1. triclinic SeTe2 (space group P1, #1), -0.5% biaxial strain in the (001) plane: r2SCAN+D3(BJ) energy relative to the unstrained structure 0.348 meV per atom, mean biaxial stress (tension positive) -0.366 GPa
2. rhombohedral In3GaSe2S2 (space group R3m, #160), +2% biaxial strain in the (0001) plane, other dimensions held: PET-OMat-S+D3(BJ) (machine-learned potential) energy relative to the unstrained structure 6.220 meV per atom, mean biaxial stress (tension positive) 1.844 GPa
3. tetragonal LaNiPdAs2 (space group I-4m2, #119), +0.5% biaxial strain in the (110) plane: MACE-MPA-0 (machine-learned potential) energy relative to the unstrained structure 0.304 meV per atom, mean biaxial stress (tension positive) 0.532 GPa
4. hexagonal Hf2S (space group P6_3/mmc, #194), +2.4% biaxial strain in the (10-10) plane: DFT (LDA) energy relative to the unstrained structure 17.06 meV per atom, mean biaxial stress (tension positive) 6.192 GPa
5. rhombohedral Pb4CdSTe4 (space group R-3m, #166), +1.6% biaxial strain in the (0001) plane, other dimensions held: DFT (LDA) energy relative to the unstrained structure 5.673 meV per atom, mean biaxial stress (tension positive) 1.819 GPa
6. rhombohedral Lu2BiSbO6 (space group R3, #146), -0.5% biaxial strain in the (0001) plane: DFT-PBEsol energy relative to the unstrained structure 0.395 meV per atom, mean biaxial stress (tension positive) -0.843 GPa
7. rhombohedral CsAcTeSe (space group R3m, #160), +1% uniaxial strain along [11-20], other dimensions held: MACE-MPA-0 (machine-learned potential) energy relative to the unstrained structure 0.631 meV per atom, applied uniaxial stress (σ > 0 for tension) 0.459 GPa
8. InGaS2Se (space group Cm), +2.25% biaxial strain in the (001) plane, other dimensions held: r2SCAN+SOC energy relative to the unstrained structure 6.048 meV per atom, mean biaxial stress (tension positive) 1.619 GPa